{"compound": "BaSrPd2Zn2", "space_group": "P-3m1, trigonal", "method": "GGA-PBEsol", "mean density of states in a window of roughly ±0.4 eV centred on EF [states/eV per atom]": 0.414}